Q: What does phonons alone in r²SCAN, at 300 K give for hexagonal Cd3Sc [P6_3/mmc]?
A: The electronic mean free path ℓ at T = 300 K calculated with r²SCAN is 8.5 nm.